compound & symmetry & system & method & result & measured \\
\hline
wurtzite cadmium selenide & - & under biaxial strain of +1.6% in the (11$\bar{2}$0) plane & r²SCAN & elastic strain energy 3.270 meV/atom; mean biaxial stress (tension positive) 1.147 GPa & - \\
Fe$_{2}$C (diiron carbide) & Pnnm, orthorhombic & ferromagnetic order & MS2 & net spin moment 1.16 μB/atom & Fe2C (χ, C2/c): saturation moment per atom 1.17 μB \\